DFT results

W(110) (clean surface), ordered monolayer of the carboxylic acid C7H5F9O2 (R-COOH → RCOO* + ½ H2, R = 1H,1H,2H,2H-perfluorohexyl) by rev-vdW-DF2 (remark: this kind of calculation missed its lab check; at one density or more, a carboxylate has bent over, and binds through its carbon too) → most stable coverage by energy per molecule (among 2.36, 2.83 and 3.54) 2.36 molecules/nm²
2H-AlN, arsenic-on-nitrogen substitution (As_N), net spin moment: 2 μB for charge +2, 1 μB for charge +1 by DD-r²SCAN (remark: the spin is unsure; such values missed their lab check) → vertical luminescence energy for conduction-band electron capture, initial defect charge +2 4.88 eV, vertical optical ionization energy, electron to the conduction band, initial charge state +1 6.29 eV, vertical photoluminescence energy for hole capture at charge +1 0.36 eV, vertical excitation energy from the VBM to the defect level, initial charge state +2 1.77 eV
monoclinic HfO2, lanthanum-indium pair (La_Hf–In_Hf), charge -1, spin 1/2, about C1 symmetry, nucleus: O with 1 O at 2.12 Å and 3 Hf at 2.16 to 2.18 Å, with the most spin by r²SCAN on HSE06 geometries (remark: this charge is never the stable one) → ¹⁷O CQ -6.74 MHz, ∫(ρ↑ − ρ↓) dV over the atom's Voronoi cell 0.466 electrons
amorphous Ga-Zn oxide (Ga:Zn = 1:5), O atom (bonded to 1 Ga and 3 Zn; 3.02 Å from the defect) at interstitial H (charge +1; as a hydroxyl; nearest metals Zn at 2.4 Å, Zn at 2.5 Å, Zn at 2.5 Å, Zn at 2.6 Å and Zn at 2.8 Å) by LAK on r²SCAN geometries (remark: such values missed their lab check; a learned potential made the glass; includes a lasting rearrangement of the glass; the sign means little, as η is near 1) → ¹⁷O quadrupolar coupling constant C_Q -2.48 MHz